Computed values

## a-Si3N4 with F and NH after structural rearrangement, one impact of a neutral 5 eV H atom, straight down the normal, aimed 1.77 Å off the H atom sitting 0.7 Å above the top and 1.30 Å off the N atom at the top, slab at 0 K
r2SCAN molecular dynamics results
remark: not checked against measurements; the error in the total energy is over a tenth of the energy lost; one trajectory, not a mean; a learned potential made the glass
kinetic energy retained by the reflected hydrogen: 4.30 eV
scattered H energy normalized to its incident energy: 86.1 %